Calculated properties

LaYScAlO6 [R3], -1.5% [11-20] uniaxial strain, lateral dimensions fixed / PET-MAD-S 1.6+D3(BJ) (machine-learned potential) / strain energy 2.644 meV atom⁻¹ / uniaxial stress (tension positive) -4.606 GPa
YGe2TaO8 [I-4m2], uniaxial strain ε = +3% along [001] / CHGNet 0.3.0 (machine-learned potential) / strain energy 9.420 meV atom⁻¹ / uniaxial stress (tension positive) 8.246 GPa
Hg4STe3 [P-43m], +0.75% biaxial strain in the (001) plane / DFT (PBEsol) / strain energy 0.320 meV atom⁻¹ / mean in-plane stress (negative in compression) 0.247 GPa
pyrite-type PbO2, +1% isotropic strain within the (001) plane / WC / strain energy 1.474 meV atom⁻¹ / mean in-plane stress (negative in compression) 1.759 GPa
Ga4AlBAs6 [P3m1], (11-20)-plane biaxial strain: +2%, cell clamped out of plane / vdW-DF2 / strain energy 7.332 meV atom⁻¹ / mean in-plane stress (negative in compression) 2.328 GPa
Cd2AuZn3 [R-3m], +1% isotropic strain within the (0001) plane / DFT (PBEsol) (remark: doubtful) / strain energy 1.054 meV atom⁻¹
Nb2ZrSeTe5 [P3m1], (0001)-plane biaxial strain: +2.4%, cell clamped out of plane / rev-vdW-DF2 (remark: doubtful) / strain energy 10.87 meV atom⁻¹
In2GaAlN4 [Imm2], +2% isotropic strain within the (001) plane / GFN1-xTB (tight binding) / strain energy 3.319 meV atom⁻¹ / mean in-plane stress (negative in compression) 1.723 GPa